{"compound": "single Se atom on a pristine freestanding 1H-MoS₂ monolayer", "system": "where it comes down on the surface", "method": "r²SCAN+rVV10", "remark": "within the noise", "harmonic wavenumber of the guest with the sheet held still (2nd highest mode) [cm-1]": 64, "harmonic wavenumber of the guest with the sheet held still (3rd highest mode) [cm-1]": 61}
{"compound": "lone Br atom on free-standing monolayer h-BN with one B vacancy whose 3 bordering atoms are exchanged for O", "system": "at the penetration transition state", "method": "r²SCAN+rVV10", "remark": "bonds of the sheet break open; within the noise", "harmonic wavenumber of the guest with the sheet held still (3rd highest mode, negative if imaginary) [cm-1]": -15}
{"compound": "one Br atom on a free-standing graphene sheet with a double-vacancy defect", "system": "where it comes down on the surface", "method": "r²SCAN+rVV10", "remark": "within the noise", "harmonic wavenumber of the guest with the sheet held still (2nd highest mode) [cm-1]": 83, "harmonic wavenumber of the guest with the sheet held still (3rd highest mode) [cm-1]": 69}